{"formula": "Ba2AlNpTe5", "sg": "Cmc21", "xc": "r2SCAN+rVV10", "mean Bader charge (Ba) [e]": 1.41, "mean Bader charge (Al) [e]": 1.92, "mean Bader charge (Np) [e]": 1.65, "mean Bader charge (Te) [e]": -1.28}